TiHfS$_4$ (P$\bar{3}$m1), 1/1 superlattice
functional: rVV10
remark: doubtful: the gap is so narrow that the bands may be inverted
hole effective mass m$_h$* harmonically averaged over directions: 0.602 m₀